rev-vdW-DF2 predicts that the band of the bend of OH bonded to Si (the higher in wavenumber of 2 such; one mode per cell) at the reacting site before the step Zn-O-H* + Hf(NMe2)4 → Zn-O-Hf(NMe2)3* + HNMe2 (earlier: ZnMe2 binds at O-H and loses Me as CH4, then H2O replaces the grafted group's Me with OH, releasing CH4) on Q³ α-cristobalite SiO<sub>2</sub>(101) surface (4.9 SiOH nm⁻²) (slab model with a cell area of 1.6 nm²) (remark: not checked against measurements) has an infrared band strength per cell for out-of-plane polarisation of 15 km/mol.